At the r2SCAN on HSE06 geometries level, Ga on Al's site next to Mg on Al's site in α-Al2O3 [R-3c] (charge +1, spin 1, about C1 symmetry, nucleus: O with 3 Al at 1.83 to 1.92 Å and 1 Mg at 1.96 Å, 4.24 Å from the atom with the most spin) (remark: the sign means little, as η is near 1) shows a ¹⁷O quadrupole coupling constant of 1.68 MHz.
According to DD-PBE0 on HSE06 geometries, an yttrium-for-hafnium substitution adjacent to a magnesium-for-hafnium substitution in monoclinic hafnium oxide [P2_1/c] (charge 0, spin 1/2, about C1 symmetry, nucleus: O with 1 O at 1.32 Å, 1 Hf at 2.26 Å and 1 Y at 2.39 Å, 1.32 Å from the atom with the most spin) (remark: the sign means little, as η is near 1) has a ¹⁷O quadrupole coupling constant of -14.6 MHz.